We ran PBEsol+DMFT on alpha-NiMoO₄ and found that its largest lasting moment of a d shell in the paramagnet is 1.832 μB and its largest instantaneous moment of a d shell is 1.886 μB.
When Ir substituting for Co (8-fold site) in MnCo3Ga4 (P4/mmm) (1 in 12) is calculated with PBEsol+DMFT, the largest lasting moment of a d shell in the paramagnet is 2.758 μB and the largest instantaneous moment of a d shell is 3.123 μB.